First-principles data

At the r²SCAN+D3(BJ) level, Ba₄O₃ (P4̄3m, cubic) (+3.6% biaxial strain in the (111) plane) shows a computed band gap of 0.30 eV.

At the PBEsol level, AuCuZnAl (P4mm) shows a lowest optical phonon at the zone centre (negative if imaginary) of 87.43 cm⁻¹.